Ti4O3N (Pm-3m) / r2SCAN+DMFT at 600 K with no U on the anions, paramagnetic, from the conductivity under 0.5 eV / plasma energy of the conductivity under 0.5 eV by DMFT: 7.22 eV
calcium nickel oxide CaNi₃O₇ (R3̄), temperature: 300 / r2SCAN+U / lattice thermal conductivity along c at 300 K by the Boltzmann equation in r2SCAN+U: 6.01 W/(m K) / rise in the lattice thermal conductivity in r2SCAN+U at 300 K with one isotope of each element: 2.9 %
LiCu2Sn (Pmmn), (010) surface / r²SCAN (remark: perhaps lowered by a distortion) / surface energy: 0.84 J/m2
ordered Sn₀.₂₅Ge₀.₅Si₀.₂₅ (I4̄2d) / r²SCAN / energy of formation: 0.04 eV/atom
aluminum oxide Al₃₂O₄₇ (C2) / HSE / computed band gap: 4.84 eV
cobalt chromium oxide Co₄Cr₂O₉ (Pbcn) / r²SCAN / energy of formation: -1.63 eV/atom
β-MnO2 (P42/mnm), gap: HSE06, wavelength: 589, thickness: 500 / r2SCAN+U with independent particles and HSE06's gap, where absorption reaches 1 per μm (remark: 0.55 eV above the gap) / photon energy at which absorption reaches 1 per μm: 2.31 eV
CaAlO₄B (P6₃) / r²SCAN / density: 2.13 g/cm³ / cohesive energy: 6.36 eV/atom